First-principles data

| crystal | space group | functional | spectral width of the indefinite-permittivity range [eV] | average interband dielectric loss factor ε″ over the 800–2500 nm band |
|---|---|---|---|---|
| Zr2NbPt | Ama2, no. 40 | r²SCAN | 0.00 | 55 |
| Mg5Au4 | P63/mcm | r²SCAN | 0.00 | 63 |
| Sc2NiRh | P4/mmm, no. 123 | r²SCAN | 0.00 | 33 |
| CrFe6Ge | P4/mmm | r²SCAN | 0.00 | 38 |
| Y4Mg5Ni2 | P2/m, no. 10 | r²SCAN | 0.00 | 41 |
| Mg6Pd5Pt | Cmmm, no. 65 | r²SCAN | 0.00 | 20 |
| LaCuAu3 | Cmcm | r²SCAN | 0.00 | 41 |
| SrPd2As2 | I4/mmm, no. 139 | r²SCAN | 0.00 | 26 |
| PtAu2Zn8 | C2/m, no. 12 | r²SCAN | 0.00 | 40 |
| VNi6Zn | P4/mmm, no. 123 | r²SCAN | 0.00 | 69 |
| Ba3Pd6In5 | Immm | r²SCAN | 0.00 | 34 |
| Zr4Zn3Al | P4/mmm, no. 123 | r²SCAN | 0.00 | 35 |